According to r²SCAN, the (100) LaCN<sub>2</sub>F surface [#63] (film 7.7 angstroms in thickness) has an E<sub>vac</sub> − E<sub>CBM</sub> of 1.71 eV.